{"formula": "Ag3Zn3Ge2", "sg": "Pmm2", "xc": "PET-OMat-S (machine-learned potential)", "E_f [eV per atom]": 0.08}
{"formula": "GeBiSbTe4", "sg": "R3m", "case": "-0.8% uniaxial strain along [1-100]", "xc": "DFT (LDA)", "strain energy [meV atom⁻¹]": 0.325, "σ_uniaxial (tensile > 0) [GPa]": -0.372}
{"formula": "cubic strontium hafnate", "xc": "HSE06@PBE", "theoretical band-gap energy [eV]": 5.52, "measured": "band gap = 6.1 eV (cubic perovskite)"}
{"formula": "bismuth trifluoride (BiF3)", "sg": "Fm-3m, cubic", "case": "relaxed from Fm-3m", "xc": "B3LYP", "theoretical band-gap energy [eV]": 6.20}